Task: estimate the DD-PBE0 result for Cl on O's site in amorphous InGaZnO4 (cooled at 270 K/ps) (at an O site originally bonded to Ga at 1.83 Å, Zn at 2.02 Å, In at 2.14 Å, In at 2.21 Å) (remark: a learned potential made the glass; not checked against measurements; one site in one model).
Answer: energy of the oxygen vacancy filling reaction with half a molecule of Cl2 (defect charge 0 unfilled and +1 filled, Fermi level at the conduction band minimum, negative if favoured) -0.63 eV and energy of the oxygen vacancy filling reaction with half a molecule of Cl2 (defect charge +2 unfilled and +1 filled, Fermi level at the conduction band minimum, negative if favoured) -1.86 eV